Computed values

diffusion of the pair of substitutional Sn and a vacancy on Ni sites along the (011) twin boundary in MnP-type NiSi | DFT (PBEsol) (remark: not checked against measurements; the defect's lowest form includes an antisite, and might come apart) | segregation energy of the defect from the NiSi lattice interior (negative = trapped at the boundary) -0.71 eV